First-principles data

* ordered Sc0.125Al0.875N (Cm, monoclinic), Pd_Sc defect, ordered alloy: DD-RSH-CAM nearest-neighbour Pd–N distance, charge state 0 2.06 Å, distance of the Pd atom from the lattice site, charge 0 0.05 Å, nearest-neighbour Pd–N distance, charge state -1 2.11 Å, distance of the Pd atom from the lattice site, charge -1 0.07 Å, nearest-neighbour Pd–N distance, charge state -2 2.15 Å, distance of the Pd atom from the lattice site, charge -2 0.34 Å